* H2S adsorbate on the (101) surface of α-cristobalite SiO2 with a single silanol coverage of 4.9 per nm², coverage 0.61 per nm², intact: HSE06-D3//r²SCAN+rVV10 (remark: the same calculation in r2SCAN+rVV10 missed its lab check) ΔE_ads (negative means binding) -0.45 eV